First-principles data

We ran HISS on La3CuZrS7 [P63] ((10-10) biaxial strain, ε = -2.4%) and found that its calculated band gap is 3.1 eV.
We ran TM on TiMo4 [C2/m] ((010) biaxial strain, ε = +3%) and found that its calculated band gap is 0.0 eV.
When C4H9NO2Se [P-1] (-1% [010] uniaxial strain) is calculated with DD-r2SCANH, the calculated band gap is 6.8 eV.
We ran HSE06+D3(BJ) on C13H16Ru [P-1] (remark: doubtful: the cell isn't fully relaxed) and found that its calculated band gap is 4.3 eV.
We ran HSE06 on Ba4BiTe2I [I4/mmm] and found that its calculated band gap is 1.1 eV.
We ran rev-vdW-DF2 on Ag9Cu [Pmmm] and found that its calculated band gap is 0.0 eV.
When Re2Co3Zn [P-3m1] is calculated with PBEsol+DMFT, the calculated band gap is 0.0 eV.
When tetragonal CHN is calculated with HISS, the calculated band gap is 9.1 eV.
As measured, unstrained GaCuO2 (delafossite) has an optical gap of 3.6 eV (direct absorption edge). When GaCuO2 [R-3m] (at the lattice parameters of AuCuO2) is calculated with HISS+SOC, the calculated band gap is 1.6 eV.
We ran r2SCAN on Ag2BiPO6 [C2/m] (on the lattice of Ag2VPO6) and found that its calculated band gap is 0.4 eV.
When Hf3PtS2Se6 [P2/m] is calculated with HSE06+D3, the calculated band gap is 0.9 eV.
We ran LDA on Sc2GeTe [P63/mmc] and found that its calculated band gap is 0.0 eV.
We ran r2SCAN+D3(BJ) on C20H10N4O2 [P-1] (at a pressure of 2 GPa) and found that its calculated band gap is 1.2 eV.
When La3YLu2O9 [P3m1] is calculated with HSE06, the calculated band gap is 5.3 eV.
We ran r2SCAN on BaSrCu2Si2 [P-6m2] (on the lattice of BaSrAu2Si2) and found that its calculated band gap is 0.0 eV.
When AuPd2CuSn2 [P3m1] is calculated with LDA, the calculated band gap is 0.0 eV.